Calculated properties

amorphous oxide of Ga and Zn in the atomic ratio 1:5, interstitial H (charge 0; as H on metal; nearest metals Zn at 1.7 Å, Zn at 1.8 Å, Zn at 3.0 Å, Zn at 3.2 Å and Zn at 3.3 Å) by HSE (remark: not checked against measurements; a learned potential made the glass) -> energy relative to the average of the two neighboring charge states, positive if this configuration is never stable, with only the hydride counted at -1 1.93 eV
amorphous In-Ga-Zn-O (In:Ga:Zn = 2:1:3), In atom (bonded to 5 O; 3.96 Å from the defect) at an O vacancy holding one H (charge +1; as H on metal; the missing O was bonded to 2 In, 1 Ga and 1 Zn; nearest metals Ga at 1.7 Å, In at 2.2 Å, In at 2.5 Å, Zn at 2.5 Å and Ga at 3.2 Å) by HSE06 on r2SCAN geometries (remark: such values missed their lab check, which had only other elements; a learned potential made the glass) -> nuclear quadrupole interaction constant C_Q(¹¹⁵In) 300 MHz
bare, unpassivated (110) GaAs, surface Ga atom (bonded to 3 As, and to C of the adsorbate; 0.3 Å below the adsorbate-free surface's top heavy atom) beside intact adsorbed Pt(MeCp)Me3, adsorbate coverage of 0.74 per nm² by r2SCAN ΔSCF on r2SCAN+rVV10 geometries (remark: its lab check passed, but had no case like this; partly dissociated, with a bond stretched by over 18%; its calibration, in a metal, may not carry over) -> binding energy Eb of the gallium 2p3/2 level with respect to the vacuum level of the surface without adsorbates (calibrated to one measured line) 1121.54 eV
ZnO (P6_3mc, No. 186), wurtzite-type, uniaxial deformation normal to (0001) without Poisson relaxation by r²SCAN -> small-strain longitudinal modulus 220 GPa
clean W(110), Cl atom (bonded to Si) of intact adsorbed Si(nPr)Cl3, adsorbate coverage of 0.88 per nm² by PBEsol ΔSCF on r2SCAN+rVV10 geometries (remark: not checked against measurements; at best metastable, as a reacted form is lower; a charge-transfer final state, so the main line may lie higher) -> core-level Cl 2p3/2 binding-energy shift (relative to Cl bonded to Si in gaseous Si(nPr)Cl3, after adding the adsorbate-free surface's work function) -0.70 eV
reaction Cu(hfac)(vtms)* → Cu(vtms)* + hfac* on Al-terminated θ-CuAl2(001) precovered with 5.5 C2H5 per nm², 1.83 nm² cell, hfac: hexafluoroacetylacetonate, vtms: vinyltrimethylsilane, SiC5H12 by harmonic transition-state theory on RPBE//rev-vdW-DF2 (remark: the surface itself rearranges; the layer rearranges into a higher form than its reference, and a lower one may exist; any barrier to entering the layer is left out; no saddle was found on the path; may be too fast, as any rise to the separated fragments isn't counted) -> log10 of the reactive sticking probability at 300 °C, assuming no blocking by the layer -44.7
the gas-phase abstraction Rh(C2H4)2(acac) + Br → Rh(CH3C(O)CHC(CH2)O)(C2H4)2 + HBr, acac: acetylacetonate by ωB97X-D3(BJ) -> length of the first reactant's carbon–hydrogen bond undergoing reaction 1.10 Å, Mayer bond order of the first reactant's reacting carbon–hydrogen bond 0.96, Hirshfeld partial charge on the Rh atom of the first reactant 0.36 e, Hirshfeld partial charge on C at the reaction center of the first reactant -0.12 e
polar orthorhombic Hf0.5Zr0.5O2 (space group 29) with cation-site Tm at 6.25% and compensating O vacancies on 1.56% of the O sublattice, 0 GPa, Hf15Zr15Tm2O63 quasirandom supercell, single configuration by LDA (remark: not checked against measurements) -> Hill average of the bulk modulus, KH 227 GPa, VRH shear modulus 106 GPa
Sn at the Ir(111)/β-Si3N4(0001) coincidence interface, Γ = 1/1.60 atoms/nm², 25:3 interface supercell, twisted by 30°, Si3N4 lattice strained 3.2% and 3.2% by GGA-PBEsol (remark: not checked against measurements; an idealized interface, with no sites tried inside the Si3N4) -> minimum segregation energy over all sites, relative to a substitutional site in bulk Ir (negative if bound) -1.69 eV
rupture of the Sn–O linkage of SnF3–OSi(OH)3 (a molecular model of tin silicate) on reaction with HF in water, 1 M etchant, 3 more waters treated explicitly, bond from the metal to the incoming group forms first by r2SCAN-D4/SMD//B3LYP-D4 (remark: this method missed its lab check; includes the metal's uptake of water; the metal may hold too few waters; forms with a further bridge, which can be much lower, were left out) -> ΔG of the reactant complex vs. separated reactants (25 °C) -119.1 kJ mol⁻¹, Gibbs free energy of the first transition state (Sn-F bond formation) relative to the separated reactants at 25 °C -72.4 kJ mol⁻¹, Gibbs energy change at 25 °C from the separated reactants to the first intermediate (bond uncleaved, metal bearing a new group other than water) -132.3 kJ mol⁻¹, Gibbs free energy of the second transition state (H transfer) relative to the separated reactants at 25 °C -129.7 kJ mol⁻¹, ΔG(IM2) relative to isolated reactants (bond unbroken, new metal-bound group other than H₂O, T = 25 °C) -137.4 kJ mol⁻¹, free energy at 25 °C of the third activated complex (cleavage of the Sn-O bond) with the separated reactants taken as zero -82.3 kJ mol⁻¹
CCCH2CH2CO/Ir(100) adsorption system by rev-vdW-DF2 -> nearest surface Ir distance from adsorbate C 2.01 Å, nearest surface Ir distance from adsorbate O 2.13 Å, maximum C-C bond length within the adsorbate 1.54 Å, r(C–O) within the adsorbate 1.40 Å
gaseous BMe2(NC4H8), name: dimethyl(pyrrolidino)borane by binary-encounter-Bethe (BEB) theory on Hartree-Fock orbitals with an ωB97M-V threshold (remark: not checked against measurements) -> total electron-impact ionization cross section Q_ion(70 eV) 19.5 Å², total electron-impact ionization cross section Q_ion(100 eV) 19.1 Å², total electron-impact ionization cross section Q_ion(200 eV) 15.2 Å², total electron-impact ionization cross section Q_ion(500 eV) 8.88 Å², total electron-impact ionization cross section Q_ion(1000 eV) 5.38 Å²
gaseous Ru(EtCp), name: (ethylcyclopentadienyl)ruthenium by G0W0@ωB97X-D3(BJ)//ωB97X-D3(BJ) (remark: not checked against measurements) -> EB of occupied level 19 (numbered from the HOMO, degenerate levels grouped) 17.8 eV, EB of occupied level 20 (numbered from the HOMO, degenerate levels grouped) 20.1 eV, EB of occupied level 21 (numbered from the HOMO, degenerate levels grouped) 22.1 eV, EB of occupied level 22 (numbered from the HOMO, degenerate levels grouped) 24.4 eV, EB of occupied level 23 (numbered from the HOMO, degenerate levels grouped) 26.4 eV
amorphous In-Ga-Zn-O (In:Ga:Zn = 3:2:1), metal atom (of those within 4 Å) whose 1s level changes most at an O vacancy (charge +2) by HSE06 on r2SCAN geometries (remark: such values missed their lab check; a learned potential made the glass; some sites include a lasting rearrangement of the glass) -> site-averaged magnitude of the ⁷¹Ga NMR quadrupolar coupling C_Q (9 such Ga sites) 24.7 MHz, minimum magnitude of C_Q(⁷¹Ga) over 9 such Ga sites 9.7 MHz, upper end of the range of unsigned ⁷¹Ga quadrupole couplings C_Q at 9 such gallium sites 39.7 MHz, SD (1σ) of absolute ⁷¹Ga C_Q values (9 Ga sites) 9.9 MHz
SiH3CH3 on EtCp-covered Ni/Si-terminated NiSi(111) (1.9 EtCp per nm²), 1.54 nm² surface supercell by RPBE//rev-vdW-DF2 (remark: the same calculation in rev-vdW-DF2 missed its lab check on clean surfaces) -> chemisorption or physisorption energy (negative if bound) 0.42 eV
2H-AlN, platinum atom occupying an aluminum lattice site (Pt_{Al}), charge +1, spin 1, about C3v symmetry, nucleus: Al with 4 N at 1.87 to 1.91 Å, 2.99 Å from the atom with the most spin, mean of 3 alike by PBEsol on HSE06 geometries -> net spin within the atom's Voronoi cell 0.003 electrons